First-principles data

crystal; symmetry; case; method; result
CoAg(11-20) slab; P-6m2; t_film = 6.8 Å; DFT (PBE); "nearest-neighbor distance averaged over all atoms 2.490 Å; film thickness (nucleus to nucleus) 5.833 Å; shortest interatomic distance d_min 2.232 Å"
Ge3Si3N8; C2; Ga substituting for Si (site 2 of 2), 1 in 6; DFT (PBE); "net spin magnetization integrated over the cell 1 Bohr magnetons; largest local spin magnetic moment μ_spin 0.116 Bohr magnetons"
vacancy-ordered double perovskite Rb2WCl6(111) slab; Fm-3m; t_film = 22.7 Å; DFT (PBEsol); specific surface energy 0.08 J/m2
BeZn3S3Se; P3m1; (11-20) surface, 5.6 Å film; DFT (PBEsol); specific surface energy 0.44 J/m2
L12 HfIr3; -; -; DFT (PBE); density of electronic states g(E) within roughly 0.4 eV on either side of the Fermi level 0.717 states/eV per atom
tetragonal ZrO2(100) slab; -; t_film = 9.1 Å; r²SCAN+rVV10; VBM depth below vacuum 5.32 eV
TiMo2; Fmmm; (001) surface, 13.1 Å film; r2SCAN meta-GGA; workfunction 4.79 eV
AgSe(110) slab; F-43m; t_film = 14.8 Å; DFT (PBE); "nearest-neighbor distance averaged over all atoms 2.546 Å; film thickness (nucleus to nucleus) 13.02 Å; shortest interatomic distance d_min 2.523 Å"